Simulation summary

[PET-OMAD-S (machine-learned potential)] monoclinic AlAsGa2P2 [#8]: elastic-constant Debye temperature TD = 386.3 K
[PET-OMAD-S (machine-learned potential)] orthorhombic B2NP [#31]: elastic-constant Debye temperature TD = 1197 K